DFT results

CoNiB₂ (space group Amm2, no. 38) / WC (remark: doubtful: it includes the strain energy of another functional's geometry) / ΔH_mix relative to CoB (Cmcm) and NiB (Cmcm): 4.427 meV atom⁻¹